Simulation summary

r²SCAN+rVV10 gives the (102) Cu2AuAsTe4 surface (I-42m) a work function of 5.1 eV. DFT-r2SCAN predicts that the (111) surface of Mn2Pt5Ga (Cmmm) has a work function of 4.8 eV. r²SCAN+rVV10 predicts that the (110) surface of Sc4TiCo5 (P4/mmm) (no spin) has a work function of 4.1 eV. DFT-r2SCAN gives the (110) surface of PdGa6 (Cmcm) a work function of 4.2 eV. r²SCAN+rVV10 predicts that the (0001) Nb5S8 surface (P312) has a work function of 6.2 eV. r²SCAN+rVV10 predicts that the (0001) 1T-tantalum ditelluride surface (P-3m1) has a work function of 4.6 eV. DFT-PBEsol predicts that the (02-1) surface of Ni7PdSi8 (P-1) (no spin) has a work function of 4.9 eV. DFT (LDA) predicts that the (10-12) Ti3SnC2 surface (P63/mmc) has a work function of 3.8 eV. r²SCAN+rVV10 predicts that the (010) Sc3GeS2 surface (Immm) has a work function of 3.3 eV. DFT-r2SCAN gives the (101) surface of Ta5Ga3 (I4/mcm) a work function of 4.3 eV. DFT-r2SCAN predicts that the (10-14) surface of Nb4Au (R-3m) has a work function of 3.6 eV. r²SCAN+rVV10 predicts that the (0001) Zr5P2Te4 surface (R-3m) has a work function of 5.3 eV. DFT-r2SCAN gives the (112) VNiGe surface (Pnma) a work function of 4.7 eV. DFT-r2SCAN predicts that the (102) surface of LaCuSb2 (P4/nmm) has a work function of 3.8 eV. DFT-r2SCAN gives the (011) surface of Co3B (Pnma) a work function of 4.8 eV. DFT-r2SCAN gives the (11-20) NaSr17Cu18P18 surface (P-3m1) a work function of 3.4 eV. RPBE gives the (112) Ru5CuAl6 surface (Immm) a work function of 4.4 eV. DFT-r2SCAN predicts that the (010) CuGeAsTe surface (Pmn21) has a work function of 4.5 eV. DFT-r2SCAN predicts that the (011) surface of Y2Cu2Zn (Immm) has a work function of 2.9 eV. DFT-PBEsol predicts that the (12-32) ordered W0.875Mo0.125 surface (R-3m) has a work function of 4.3 eV. DFT-r2SCAN predicts that the (21-1) Ti5O surface (C2/c) has a work function of 3.5 eV. DFT-r2SCAN predicts that the (0001) surface of Ti3Al (P63/mmc) has a work function of 4.3 eV. DFT-r2SCAN gives the (0001) Ni3GaGe2 surface (P6/mmm) (no spin) a work function of 4.9 eV. r²SCAN+rVV10 gives the (051) Ni2Ir surface (Immm) a work function of 5.0 eV. DFT-r2SCAN gives the (116) Pd5Ag2Sn surface (I4/mmm) a work function of 4.7 eV. DFT-r2SCAN gives the (120) Hf5Te4 surface (I4/m) a work function of 3.4 eV. DFT-r2SCAN predicts that the (103) Hf2Au surface (I4/mmm) has a work function of 4.0 eV. DFT-r2SCAN gives the (110) Sc6Co2Al surface (Immm) a work function of 3.5 eV. DFT-r2SCAN gives the (110) Ni2TiIn surface (Fm-3m) (no spin) a work function of 4.4 eV. DFT (LDA) predicts that the (001) Ti5VRh6 surface (Immm) has a work function of 4.6 eV. DFT-r2SCAN predicts that the (150) surface of SrMnSi2 (Cmcm) has a work function of 3.5 eV. DFT-r2SCAN gives the (112) ThPt2Ge2 surface (P4/nmm) a work function of 4.1 eV.